{"compound": "quartz (silica)", "space_group": "No. 154", "system": "P on the O site, net spin moment: 1 μB for charge +2, 2 μB for charge +1, metastable defect configuration for charge +2", "method": "DD-r2SCAN", "remark": "it has rearranged away from the named sites; the spin is unsure", "mass-weighted displacement ΔQ between charge states +2 and +1 [amu^½ Å]": 8.78, "largest single-atom relaxation between charge states +2 and +1 [Å]": 0.66}
{"compound": "beta-silicon nitride", "space_group": "No. 176", "system": "Si on the N site, on N bonded to 3 Si at 1.74 Å on average, magnetization 1 μB per cell at charge 0 and 0 μB per cell at charge -1, not the lowest-energy form at charge 0", "method": "r²SCAN", "remark": "one charge is never the lowest (negative U)", "mass-weighted displacement ΔQ between charge states 0 and -1 [amu^½ Å]": 3.51, "largest single-atom relaxation between charge states 0 and -1 [Å]": 0.55}